First-principles data

Cu₂ZnGeSe₂S₂ (Fmm2), conduction electrons; r2SCAN with spin–orbit coupling (remark: The undoped crystal's own electrons and holes change the coefficient by 10 μV/K or more up to 10¹⁸ per cm³ at 600 K and up to 10¹⁹ at 900 K, and the second set's often at heavier doping and lower temperature too. Those values hang on the gap, and on giving electrons and holes the same relaxation time. r2SCAN usually makes a gap too narrow. HSE06 gives these bands a gap of 1.13 eV); Seebeck coefficient at 300 K (doping 1e+18 per cm³): -236 μV/K; Seebeck coefficient at 300 K (doping 1e+19 per cm³): -115 μV/K; Seebeck coefficient at 300 K (doping 1e+20 per cm³): -61 μV/K
Ba₂Bi₂S₅ (C2/m), conduction electrons; r2SCAN with spin–orbit coupling (remark: The undoped crystal's own electrons and holes change the coefficient by 10 μV/K or more up to 10¹⁸ per cm³ at 900 K, and the second set's often at heavier doping and lower temperature too. Those values hang on the gap, and on giving electrons and holes the same relaxation time. r2SCAN usually makes a gap too narrow. HSE06 gives these bands a gap of 1.28 eV); Seebeck coefficient at 300 K (doping 1e+18 per cm³): -465 μV/K; Seebeck coefficient at 300 K (doping 1e+19 per cm³): -273 μV/K; Seebeck coefficient at 300 K (doping 1e+20 per cm³): -124 μV/K; Seebeck coefficient at 300 K (doping 1e+21 per cm³): -60 μV/K
ordered Hf₀.₇₅Zr₀.₂₅O₂ (I4̄2m), valence-band holes; HSE06 with spin–orbit coupling; Seebeck coefficient at 300 K (doping 1e+18 per cm³): 760 μV/K; Seebeck coefficient at 300 K (doping 1e+19 per cm³): 562 μV/K; Seebeck coefficient at 300 K (doping 1e+20 per cm³): 367 μV/K; Seebeck coefficient at 300 K (doping 1e+21 per cm³): 190 μV/K
wurtzite CuI, valence-band holes; r2SCAN with spin–orbit coupling; Seebeck coefficient at 300 K (doping 1e+18 per cm³): 482 μV/K; Seebeck coefficient at 300 K (doping 1e+19 per cm³): 292 μV/K; Seebeck coefficient at 300 K (doping 1e+20 per cm³): 139 μV/K; Seebeck coefficient at 300 K (doping 1e+21 per cm³): 40 μV/K
FeOCl-type TiNI, conduction electrons; HSE06 with spin–orbit coupling; Seebeck coefficient at 300 K (doping 1e+18 per cm³): -453 μV/K; Seebeck coefficient at 300 K (doping 1e+19 per cm³): -256 μV/K; Seebeck coefficient at 300 K (doping 1e+20 per cm³): -73 μV/K
MgZnSnO₄ (Imma), conduction electrons; HSE06 with spin–orbit coupling; Seebeck coefficient at 300 K (doping 1e+18 per cm³): -334 μV/K; Seebeck coefficient at 300 K (doping 1e+19 per cm³): -152 μV/K; Seebeck coefficient at 300 K (doping 1e+20 per cm³): -42 μV/K
Ba₂SnS₄ (P2₁/c), valence-band holes; HSE06 with spin–orbit coupling; Seebeck coefficient at 300 K (doping 1e+18 per cm³): 672 μV/K; Seebeck coefficient at 300 K (doping 1e+19 per cm³): 474 μV/K; Seebeck coefficient at 300 K (doping 1e+20 per cm³): 279 μV/K; Seebeck coefficient at 300 K (doping 1e+21 per cm³): 89 μV/K
stannite Cu₂ZnSiSe₄, conduction electrons; r2SCAN with spin–orbit coupling (remark: The undoped crystal's own electrons and holes change the coefficient by 10 μV/K or more up to 10¹⁸ per cm³ at 900 K, and the second set's often at heavier doping and lower temperature too. Those values hang on the gap, and on giving electrons and holes the same relaxation time. r2SCAN usually makes a gap too narrow. HSE06 gives these bands a gap of 1.50 eV); Seebeck coefficient at 300 K (doping 1e+18 per cm³): -235 μV/K; Seebeck coefficient at 300 K (doping 1e+19 per cm³): -85 μV/K; Seebeck coefficient at 300 K (doping 1e+20 per cm³): -47 μV/K
NbO₂ (C2/m), valence-band holes; r2SCAN with spin–orbit coupling (remark: The undoped crystal's own electrons and holes change the coefficient by 10 μV/K or more up to 10²¹ per cm³ at 300 K, up to 10²¹ at 600 K and up to 10²¹ at 900 K, and the second set's often at heavier doping and lower temperature too. Those values, of which some even have their sign reversed, hang on the overlap, and on giving electrons and holes the same relaxation time. r2SCAN can close a real gap. HSE06 gives these bands a gap of 0.33 eV); Seebeck coefficient at 300 K (doping 1e+18 per cm³): 1 μV/K; Seebeck coefficient at 300 K (doping 1e+19 per cm³): 4 μV/K; Seebeck coefficient at 300 K (doping 1e+20 per cm³): 36 μV/K; Seebeck coefficient at 300 K (doping 1e+21 per cm³): 104 μV/K
Sr4SbAsO (I4mm), holes; HSE06 with spin–orbit coupling; Seebeck coefficient at 300 K (doping 1e+18 per cm³): 459 μV/K; Seebeck coefficient at 300 K (doping 1e+19 per cm³): 266 μV/K; Seebeck coefficient at 300 K (doping 1e+20 per cm³): 100 μV/K; Seebeck coefficient at 300 K (doping 1e+21 per cm³): 29 μV/K
LaSnSbO₆ (P312), valence-band holes; r2SCAN with spin–orbit coupling; Seebeck coefficient at 300 K (doping 1e+18 per cm³): 794 μV/K; Seebeck coefficient at 300 K (doping 1e+19 per cm³): 595 μV/K; Seebeck coefficient at 300 K (doping 1e+20 per cm³): 397 μV/K; Seebeck coefficient at 300 K (doping 1e+21 per cm³): 198 μV/K
SrCa₂(PO₄)₂ (R3̄m), valence-band holes; r2SCAN with spin–orbit coupling; Seebeck coefficient at 300 K (doping 1e+18 per cm³): 726 μV/K; Seebeck coefficient at 300 K (doping 1e+19 per cm³): 528 μV/K; Seebeck coefficient at 300 K (doping 1e+20 per cm³): 332 μV/K; Seebeck coefficient at 300 K (doping 1e+21 per cm³): 154 μV/K
Ba₃AlP₃ (Cmce), conduction electrons; r2SCAN with spin–orbit coupling (remark: The undoped crystal's own electrons and holes change the coefficient by 10 μV/K or more up to 10¹⁸ per cm³ at 900 K, and the second set's often at heavier doping and lower temperature too. Those values hang on the gap, and on giving electrons and holes the same relaxation time. r2SCAN usually makes a gap too narrow. HSE06 gives these bands a gap of 1.31 eV); Seebeck coefficient at 300 K (doping 1e+18 per cm³): -466 μV/K; Seebeck coefficient at 300 K (doping 1e+19 per cm³): -271 μV/K; Seebeck coefficient at 300 K (doping 1e+20 per cm³): -105 μV/K; Seebeck coefficient at 300 K (doping 1e+21 per cm³): -27 μV/K
Ba₂Ta₂O₇ (C2/m), valence-band holes; HSE06 with spin–orbit coupling; Seebeck coefficient at 300 K (doping 1e+18 per cm³): 693 μV/K; Seebeck coefficient at 300 K (doping 1e+19 per cm³): 495 μV/K; Seebeck coefficient at 300 K (doping 1e+20 per cm³): 299 μV/K; Seebeck coefficient at 300 K (doping 1e+21 per cm³): 120 μV/K
AgCu₂PSe₄ (I4̄2m), conduction electrons; HSE06 with spin–orbit coupling; Seebeck coefficient at 300 K (doping 1e+18 per cm³): -245 μV/K; Seebeck coefficient at 300 K (doping 1e+19 per cm³): -94 μV/K; Seebeck coefficient at 300 K (doping 1e+20 per cm³): -69 μV/K; Seebeck coefficient at 300 K (doping 1e+21 per cm³): -34 μV/K
Cu₂ZrTeSe₂ (C2/m), valence-band holes; r2SCAN with spin–orbit coupling (remark: The undoped crystal's own electrons and holes change the coefficient by 10 μV/K or more up to 10¹⁸ per cm³ at 300 K, up to 10¹⁹ at 600 K and up to 10²⁰ at 900 K, and the second set's often at heavier doping and lower temperature too. Those values hang on the gap, and on giving electrons and holes the same relaxation time. r2SCAN usually makes a gap too narrow. HSE06 gives these bands a gap of 0.57 eV); Seebeck coefficient at 300 K (doping 1e+18 per cm³): 368 μV/K; Seebeck coefficient at 300 K (doping 1e+19 per cm³): 227 μV/K; Seebeck coefficient at 300 K (doping 1e+20 per cm³): 66 μV/K
K₂Se₂O₇ (C2/c), valence-band holes; HSE06 with spin–orbit coupling (remark: The holes are so heavy that they may hop rather than move in bands, which the calculation assumes); Seebeck coefficient at 300 K (doping 1e+18 per cm³): 780 μV/K; Seebeck coefficient at 300 K (doping 1e+19 per cm³): 582 μV/K; Seebeck coefficient at 300 K (doping 1e+20 per cm³): 383 μV/K; Seebeck coefficient at 300 K (doping 1e+21 per cm³): 187 μV/K
RbAu(SeO4)2 (C2/m), holes; r2SCAN with spin–orbit coupling (remark: The holes are so heavy that they may hop rather than move in bands, which the calculation assumes); Seebeck coefficient at 300 K (doping 1e+18 per cm³): 764 μV/K; Seebeck coefficient at 300 K (doping 1e+19 per cm³): 565 μV/K; Seebeck coefficient at 300 K (doping 1e+20 per cm³): 366 μV/K; Seebeck coefficient at 300 K (doping 1e+21 per cm³): 164 μV/K
SrCaYBiO6 (P-1), electrons; HSE06 with spin–orbit coupling; Seebeck coefficient at 300 K (doping 1e+18 per cm³): -462 μV/K; Seebeck coefficient at 300 K (doping 1e+19 per cm³): -272 μV/K; Seebeck coefficient at 300 K (doping 1e+20 per cm³): -127 μV/K; Seebeck coefficient at 300 K (doping 1e+21 per cm³): -53 μV/K
SrCaZnP₂ (Cmc2₁), valence-band holes; r2SCAN with spin–orbit coupling (remark: The undoped crystal's own electrons and holes change the coefficient by 10 μV/K or more up to 10¹⁸ per cm³ at 600 K and up to 10¹⁹ at 900 K, and the second set's often at heavier doping and lower temperature too. Those values hang on the gap, and on giving electrons and holes the same relaxation time. r2SCAN usually makes a gap too narrow. HSE06 gives these bands a gap of 0.99 eV); Seebeck coefficient at 300 K (doping 1e+18 per cm³): 427 μV/K; Seebeck coefficient at 300 K (doping 1e+19 per cm³): 236 μV/K; Seebeck coefficient at 300 K (doping 1e+20 per cm³): 85 μV/K; Seebeck coefficient at 300 K (doping 1e+21 per cm³): 26 μV/K
LaBiO₄ (C2/c), conduction electrons; HSE06 with spin–orbit coupling; Seebeck coefficient at 300 K (doping 1e+18 per cm³): -391 μV/K; Seebeck coefficient at 300 K (doping 1e+19 per cm³): -202 μV/K; Seebeck coefficient at 300 K (doping 1e+20 per cm³): -63 μV/K
FePTe (P2₁/c), valence-band holes; r2SCAN with spin–orbit coupling (remark: The undoped crystal's own electrons and holes change the coefficient by 10 μV/K or more up to 10¹⁹ per cm³ at 900 K, and the second set's often at heavier doping and lower temperature too. Those values, of which some even have their sign reversed, hang on the gap, and on giving electrons and holes the same relaxation time. r2SCAN usually makes a gap too narrow); Seebeck coefficient at 300 K (doping 1e+18 per cm³): 685 μV/K; Seebeck coefficient at 300 K (doping 1e+19 per cm³): 488 μV/K; Seebeck coefficient at 300 K (doping 1e+20 per cm³): 304 μV/K; Seebeck coefficient at 300 K (doping 1e+21 per cm³): 151 μV/K
LiSrSbS₃ (P2₁/c), conduction electrons; HSE06 with spin–orbit coupling; Seebeck coefficient at 300 K (doping 1e+18 per cm³): -410 μV/K; Seebeck coefficient at 300 K (doping 1e+19 per cm³): -219 μV/K; Seebeck coefficient at 300 K (doping 1e+20 per cm³): -76 μV/K; Seebeck coefficient at 300 K (doping 1e+21 per cm³): -21 μV/K
Pd₅InAs (P4/mmm), conduction electrons; r2SCAN with spin–orbit coupling (remark: The undoped crystal's own electrons and holes change the coefficient by 10 μV/K or more up to 10²¹ per cm³ at 300 K, up to 10²¹ at 600 K and up to 10²¹ at 900 K, and the second set's often at heavier doping and lower temperature too. Those values hang on the overlap, and on giving electrons and holes the same relaxation time. r2SCAN can close a real gap); Seebeck coefficient at 300 K (doping 1e+18 per cm³): -2 μV/K; Seebeck coefficient at 300 K (doping 1e+19 per cm³): -2 μV/K; Seebeck coefficient at 300 K (doping 1e+20 per cm³): -2 μV/K; Seebeck coefficient at 300 K (doping 1e+21 per cm³): -2 μV/K